{"compound": "tetragonal VMn2Si", "space_group": "P4/mmm", "system": "+3% isotropic strain within the (001) plane", "method": "PBEsol+SOC", "magnetization M [Bohr magnetons per atom]": 0.2}
{"compound": "orthorhombic GaAlS3", "space_group": "Cmc2_1", "method": "rev-vdW-DF2", "median energy of optical excitations [eV]": 6.027}
{"compound": "orthorhombic dimolybdenum carbide", "space_group": "Pnma", "method": "SevenNet-l3i5 (machine-learned potential)", "atomic volume [Å3/atom]": 13}
{"compound": "In2GaAs3", "space_group": "C2/m", "system": "at 3 GPa", "method": "r2SCAN-L", "density of states within about 0.4 eV of the Fermi energy [states/eV per atom]": 0.297}
{"compound": "Bi7SbS12", "space_group": "Pm", "method": "rev-vdW-DF2", "directionally averaged hole effective mass (harmonic mean) [m_0]": 2.062}
{"compound": "monoclinic Hf2ZrVMn2Si4", "space_group": "Cm", "system": "+2.4% strain along [010], no Poisson relaxation", "method": "r2SCAN meta-GGA", "remark": "doubtful: the average over energy may be far from the value at the Fermi level itself, and can even change the other way", "density of states within about 0.2 eV of the Fermi energy [states/eV per atom]": 0.635}
{"compound": "tetragonal Li2CaGeSe4", "space_group": "I-42m", "method": "r2SCAN meta-GGA", "atomic volume [Å3/atom]": 23}
{"compound": "trigonal Ba2PbTe3", "space_group": "P-3m1", "method": "r2SCAN meta-GGA", "directionally averaged hole effective mass (harmonic mean) [m_0]": 0.578, "VRH shear modulus G [GPa]": 18.98, "Young's modulus E in the Hill approximation [GPa]": 48.03, "elastic constant C11 [GPa]": 57.57, "elastic constant C12 [GPa]": 17.27}
{"compound": "hafnon (hafnium silicate)", "system": "+1.5% strain along [110], no Poisson relaxation", "method": "DFT (PBEsol)", "calculated direct gap Eg,dir [eV]": 5.633}
{"compound": "rhombohedral InB4P5", "space_group": "R3m", "method": "PET-MAD-S 1.6 (machine-learned potential)", "remark": "without LO-TO splitting", "highest Γ-point phonon frequency [cm-1]": 810}
{"compound": "CV2", "space_group": "P-3m1", "system": "+1% biaxial strain in the (11-20) plane", "method": "HSE06 hybrid DFT", "remark": "doubtful: the average over energy may be far from the value at the Fermi level itself, and can even change the other way", "density of states within about 0.2 eV of the Fermi energy [states/eV per atom]": 0.311}
{"compound": "tetragonal NiZnC4N4", "space_group": "P4_2/mcm", "method": "AM05", "remark": "doubtful: it includes the strain energy of another functional's geometry", "ΔHf [eV/atom]": 0.3}
{"compound": "trigonal ordered SnZn0.5Cd0.5Te2", "space_group": "P3m1", "system": "-1% isotropic strain within the (0001) plane", "method": "sX-LDA", "calculated VBM–CBM gap [eV]": 0.2}
{"compound": "tetragonal TaPdHg2", "space_group": "P4/mmm", "method": "MS-PBEl", "atomic volume [Å3/atom]": 18}
{"compound": "rhombohedral CrVF6", "space_group": "R-3", "method": "B3PW91", "atomic volume [Å3/atom]": 13}
{"compound": "orthorhombic NbCu3Al", "space_group": "Cmcm", "system": "-0.75% strain applied along the [001] axis", "method": "HSE12", "density of states within about 0.2 eV of the Fermi energy [states/eV per atom]": 0.331}